With r2SCAN, we obtain for InGa4Al3P8 (R3m) a calculated band gap of 1.36 eV.
Calculations on Sc6Ga2C (#225) with BLYP (remark: doubtful: the average over energy may be far from the value at the Fermi level itself, and can even change the other way) yield an electronic density of states near the Fermi level (within about 0.2 eV) of 0.809 states/eV per atom.